Calculated properties

Task: estimate the r²SCAN result for tin-119 Mössbauer spectra of ZnGaSn (No. 216).
Answer: Sn isomer shift δ (vs. CaSnO₃ or SnO₂) 2.40 mm/s and tin quadrupole splitting Δ 0.00 mm/s

Q: What does r²SCAN give for the 119Sn Mössbauer spectrum of LaRh2Sn (Pmmn)?
A: The Sn isomer shift δ (vs. CaSnO₃ or SnO₂) is 1.59 mm/s, the tin quadrupole splitting Δ is -0.89 mm/s, the tin electric field gradient (V_zz) is 10.3 ×10²¹ V/m² and the Sn-site field-gradient asymmetry parameter is 0.46.

Q: What does r²SCAN give for the 119Sn Mössbauer spectrum of LaNiPdSnSb (P4/nmm)?
A: The Sn isomer shift δ (vs. CaSnO₃ or SnO₂) is 1.72 mm/s, the tin quadrupole splitting Δ is 1.08 mm/s, the tin electric field gradient (V_zz) is -13.0 ×10²¹ V/m² and the Sn-site field-gradient asymmetry parameter is 0.00.

Q: What does r²SCAN+rVV10 give for tin-119 Mössbauer spectra of Na₃Sn₂Cl₇ (No. 36)?
A: The Sn isomer shift δ (vs. CaSnO₃ or SnO₂) is 4.05 mm/s, the tin quadrupole splitting Δ is 0.57 mm/s, the tin electric field gradient (V_zz) is -6.80 ×10²¹ V/m² and the Sn-site field-gradient asymmetry parameter is 0.23.

Task: estimate the r²SCAN+rVV10 result for the 119Sn Mössbauer spectrum of Sc4SnTe3 (I4/mmm).
Answer: Sn isomer shift δ (vs. CaSnO₃ or SnO₂) 1.86 mm/s, tin quadrupole splitting Δ 0.37 mm/s, tin electric field gradient (V_zz) -4.48 ×10²¹ V/m² and Sn-site field-gradient asymmetry parameter 0.00

Task: estimate the r²SCAN result for the 119Sn Mössbauer spectrum of Fe2Ni8Sn (C2/m).
Answer: Sn isomer shift δ (vs. CaSnO₃ or SnO₂) 1.35 mm/s, tin quadrupole splitting Δ 0.24 mm/s, tin electric field gradient (V_zz) -2.81 ×10²¹ V/m² and Sn-site field-gradient asymmetry parameter 0.55

Task: estimate the r²SCAN result for tin-119 Mössbauer spectra of Ba₂PtSn₆ (No. 164).
Answer: Sn isomer shift δ (vs. CaSnO₃ or SnO₂) 2.33 mm/s, tin quadrupole splitting Δ 0.83 mm/s, tin electric field gradient (V_zz) -9.91 ×10²¹ V/m² and Sn-site field-gradient asymmetry parameter 0.17

Task: estimate the r²SCAN result for tin-119 Mössbauer spectra of FeSnOS (No. 129).
Answer: Sn isomer shift δ (vs. CaSnO₃ or SnO₂) 3.53 mm/s, tin quadrupole splitting Δ 1.02 mm/s, tin electric field gradient (V_zz) -12.3 ×10²¹ V/m² and Sn-site field-gradient asymmetry parameter 0.01

Task: estimate the r²SCAN result for tin-119 Mössbauer spectra of LaCuSn (No. 216).
Answer: Sn isomer shift δ (vs. CaSnO₃ or SnO₂) 1.86 mm/s and tin quadrupole splitting Δ 0.00 mm/s

Task: estimate the r²SCAN result for tin-119 Mössbauer spectra of CoGaSn (No. 139).
Answer: Sn isomer shift δ (vs. CaSnO₃ or SnO₂) 1.95 mm/s, tin quadrupole splitting Δ 0.90 mm/s, tin electric field gradient (V_zz) -10.9 ×10²¹ V/m² and Sn-site field-gradient asymmetry parameter 0.00

Task: estimate the r²SCAN result for the 119Sn Mössbauer spectrum of BiSnSbO6 (P312).
Answer: Sn isomer shift δ (vs. CaSnO₃ or SnO₂) 0.16 mm/s, tin quadrupole splitting Δ -0.49 mm/s, tin electric field gradient (V_zz) 5.95 ×10²¹ V/m² and Sn-site field-gradient asymmetry parameter 0.00

Q: What does r²SCAN give for tin-119 Mössbauer spectra of YAgSnS₃ (No. 12)?
A: The Sn isomer shift δ (vs. CaSnO₃ or SnO₂) is 4.03 mm/s, the tin quadrupole splitting Δ is -0.56 mm/s, the tin electric field gradient (V_zz) is 6.59 ×10²¹ V/m² and the Sn-site field-gradient asymmetry parameter is 0.32.

Task: estimate the r²SCAN+rVV10 result for tin-119 Mössbauer spectra of SnP₂O₃Cl₈ (No. 2).
Answer: Sn isomer shift δ (vs. CaSnO₃ or SnO₂) 0.37 mm/s, tin quadrupole splitting Δ -0.56 mm/s, tin electric field gradient (V_zz) 6.63 ×10²¹ V/m² and Sn-site field-gradient asymmetry parameter 0.38

Q: What does r²SCAN give for tin-119 Mössbauer spectra of ZrFeCoSn (No. 216)?
A: The Sn isomer shift δ (vs. CaSnO₃ or SnO₂) is 1.23 mm/s, the tin quadrupole splitting Δ is 0.13 mm/s, the tin electric field gradient (V_zz) is -1.56 ×10²¹ V/m² and the Sn-site field-gradient asymmetry parameter is 0.00.

Task: estimate the r²SCAN+rVV10 result for the 119Sn Mössbauer spectrum of PdSnTe3 (C2/m).
Answer: Sn isomer shift δ (vs. CaSnO₃ or SnO₂) 1.95 mm/s, tin quadrupole splitting Δ 0.07 mm/s, tin electric field gradient (V_zz) -0.87 ×10²¹ V/m² and Sn-site field-gradient asymmetry parameter 0.09

Task: estimate the r²SCAN result for tin-119 Mössbauer spectra of La₃CoIn₃Sn₂ (No. 189).
Answer: Sn isomer shift δ (vs. CaSnO₃ or SnO₂) 1.94 mm/s, tin quadrupole splitting Δ 1.50 mm/s, tin electric field gradient (V_zz) -18.0 ×10²¹ V/m² and Sn-site field-gradient asymmetry parameter 0.00

Task: estimate the r²SCAN result for the 119Sn Mössbauer spectrum of CaPdAgSn (F-43m).
Answer: Sn isomer shift δ (vs. CaSnO₃ or SnO₂) 1.76 mm/s and tin quadrupole splitting Δ 0.00 mm/s

Task: estimate the r²SCAN+rVV10 result for tin-119 Mössbauer spectra of La₆Sn₂NF (No. 225).
Answer: Sn isomer shift δ (vs. CaSnO₃ or SnO₂) 1.76 mm/s and tin quadrupole splitting Δ 0.00 mm/s

Task: estimate the r²SCAN+rVV10 result for the 119Sn Mössbauer spectrum of Cs2SnSeS2 (C2/m).
Answer: Sn isomer shift δ (vs. CaSnO₃ or SnO₂) 1.37 mm/s, tin quadrupole splitting Δ 1.31 mm/s, tin electric field gradient (V_zz) -14.2 ×10²¹ V/m² and Sn-site field-gradient asymmetry parameter 0.87

Q: What does r²SCAN give for tin-119 Mössbauer spectra of Ba₃Au₄Sn₂ (No. 12)?
A: The Sn isomer shift δ (vs. CaSnO₃ or SnO₂) is 1.99 mm/s, the tin quadrupole splitting Δ is 1.01 mm/s, the tin electric field gradient (V_zz) is -11.8 ×10²¹ V/m² and the Sn-site field-gradient asymmetry parameter is 0.45.

Q: What does r²SCAN give for tin-119 Mössbauer spectra of Sc₃CoGa₃Sn₂ (No. 189)?
A: The Sn isomer shift δ (vs. CaSnO₃ or SnO₂) is 1.78 mm/s, the tin quadrupole splitting Δ is 1.16 mm/s, the tin electric field gradient (V_zz) is -13.9 ×10²¹ V/m² and the Sn-site field-gradient asymmetry parameter is 0.00.

Q: What does r²SCAN give for tin-119 Mössbauer spectra of Y₅Rh₂Sn (No. 140)?
A: The Sn isomer shift δ (vs. CaSnO₃ or SnO₂) is 1.76 mm/s, the tin quadrupole splitting Δ is 0.21 mm/s, the tin electric field gradient (V_zz) is -2.53 ×10²¹ V/m² and the Sn-site field-gradient asymmetry parameter is 0.00.